Task: estimate the G0W0 with spin-orbit coupling result for SrPbF4 [P4/mmm].
Answer: calculated band-gap energy 6.8 eV